Calculated properties

Formula	Symmetry	Case	Theory	Result
WMoS₂Se₂	-	isolated sheet, +3.2% uniaxial strain along a shortest lattice vector, other dimensions held	GGA-PBE	mean distance to the nearest neighbour 2.461 Å; height between the outermost atoms 3.344 Å; shortest distance from S to its first shell of neighbours 2.414 Å; longest distance from S to its first shell of neighbours 2.441 Å
lead(II) zirconate (PbZrO₃)	Amm2	+3.38% shear strain between [001] and [010]	GGA-PBE	mean distance to the nearest neighbour 2.109 Å; shortest distance from Pb to its first shell of neighbours 2.388 Å; longest distance from Pb to its first shell of neighbours 2.711 Å
hafnium(IV) selenide (HfSe₂)	-	isolated sheet, -0.8% biaxial strain in its plane	GGA-PBEsol	mean distance to the nearest neighbour 2.648 Å; height between the outermost atoms 3.165 Å; shortest distance from Hf to its first shell of neighbours 2.648 Å; longest distance from Hf to its first shell of neighbours 2.648 Å
Hg₅S₂Se₂Te	Imm2	+1.5% shear strain between [010] and [100]	GGA-PBEsol	mean distance to the nearest neighbour 2.629 Å; shortest distance from Hg to its first shell of neighbours 2.570 Å; longest distance from Hg to its first shell of neighbours 2.787 Å
MnPdNi2	Pmmm	on the lattice of MnFeNi2	GGA-PBEsol	mean distance to the nearest neighbour 2.414 Å; mean distance from the Pd site to its 12 nearest neighbours 2.503 Å
thallium indium sulfide-II	R3̄m	+4.5% shear strain between [0001] and [11-20]	GGA-PBEsol	mean distance to the nearest neighbour 2.724 Å; shortest distance from S to its first shell of neighbours 2.612 Å; longest distance from S to its first shell of neighbours 2.666 Å
Ga4Bi3P	P-43m	on the lattice of Ga4Sb3P	GGA-PBE	mean distance to the nearest neighbour 2.516 Å; mean distance from the Bi site to its 4 nearest neighbours 2.689 Å
MgSiN2	P3m1	on the lattice of MgGeN2	r²SCAN	mean distance to the nearest neighbour 1.820 Å; mean distance from the Si site to its first shell of neighbours 1.653 Å
iron disilicide (FeSi₂)	Fmmm	on the lattice of FeGe2	GGA-PBEsol	mean distance to the nearest neighbour 2.489 Å; mean distance from the Si site to its 15 nearest neighbours 2.865 Å
AuIn₂	P3̄m1	on the lattice of CuIn2	GGA-PBEsol	mean distance to the nearest neighbour 2.763 Å; mean distance from the Au site to its 6 nearest neighbours 2.763 Å
ordered InTe₀.₅Se₀.₅	Cm	-3.6% biaxial strain in the (001) plane, other dimensions held	PBE+D3(BJ)	mean distance to the nearest neighbour 2.694 Å; shortest distance from In to its first shell of neighbours 2.639 Å; longest distance from In to its first shell of neighbours 2.812 Å
NaLiMn₄S₈	F4̄3m	+1% biaxial strain in the (110) plane, other dimensions held	GGA-PBEsol	mean distance to the nearest neighbour 2.347 Å; shortest distance from Na to its first shell of neighbours 2.489 Å; longest distance from Na to its first shell of neighbours 2.495 Å